Computed values

compound; space group; system; method; result
Pb2Cd2SSe3; Pm; -; hybrid DFT (HSE06); "theoretical smallest direct gap 1.123 eV; hole mass (harmonic mean over directions) 0.480 m_e"
CsRhTe₂; R3̄m, No. 166; -; DFT (r2SCAN); theoretical smallest direct gap 0.859 eV
Sn₂O₃ (ditin trioxide); P2₁/c, No. 14; -1.5% biaxial strain parallel to (001); rVV10; theoretical smallest direct gap 1.450 eV
Ag2NaInI4; P2/m; on the lattice of K2NaInI4; hybrid DFT (HSE06); theoretical smallest direct gap 3.090 eV